Ga$_4$RhRu$_5$Mn$_2$ (#8), +3% biaxial strain parallel to (010) / r²SCAN (remark: not the ground state) / volume: 13.9 Å³/atom
Al$_2$GaIn$_2$As$_5$ (#119), lattice fixed to that of In$_2$GaAl$_2$Sb$_5$ / HSE / theoretical band gap: 0.00 eV
Sn$_3$Np (#123) / r2SCAN+SOC / density of states within about 0.4 eV of the Fermi level: 0.692 states/eV per atom / largest spin moment on one atom: 3.668 μB / largest orbital moment on one atom, in size: 1.524 μB; vs measured: Sn3Np (Pm-3m): ordered moment = 0.28 μB (for Np)
Cr$_4$Mo$_2$V$_3$ (#164), +4.5% shear deformation between [1$\bar{1}$00] and [11$\bar{2}$0] / r2SCAN+rVV10 / density of states within about 0.2 eV of the Fermi level: 0.551 states/eV per atom
PdCoAu6 (I4/mmm) / PBEsol+DMFT / largest lasting moment of a d shell in the paramagnet: 1.847 μB / largest instantaneous moment of a d shell: 1.946 μB
Pr$_5$P$_4$S (#71) / GGA-PBEsol / formation energy: -1.63 eV/atom
KO$_2$Cl (#63) / HSE / theoretical smallest direct gap: 4.843 eV
FeLaSi$_3$ (#107), uniaxial strain ε = -3% along [110] / r²SCAN / lattice constant a: 4.114 Å / lattice constant c: 9.842 Å / density: 5.566 g/cm³ / mean distance to the nearest neighbour: 2.403 Å / shortest distance from Fe to its first shell of neighbours: 2.263 Å / longest distance from Fe to its first shell of neighbours: 2.273 Å
Al$_3$Cu$_2$CoTaScLi (#6) / r²SCAN / shortest distance from Li to its first shell of neighbours: 2.623 Å / longest distance from Li to its first shell of neighbours: 3.018 Å
ilmenite-type ZnSiO$_3$ (#148), +1% biaxial strain parallel to (10$\bar{1}$0) / HSE12 / theoretical band gap: 6.25 eV
Pt$_4$FeMn$_3$ (#10), lattice fixed to that of Mn$_3$FeNi$_4$ / GGA-PBEsol / density of states within about 0.2 eV of the Fermi level: 1.074 states/eV per atom / spin polarisation near the Fermi level: -1.91 % / largest spin moment on one atom: 2.823 μB
Al$_4$ZnAs$_4$Te (#160), lattice fixed to that of ZnAl$_4$As$_4$Se / r2SCAN0 / theoretical smallest direct gap: 3.343 eV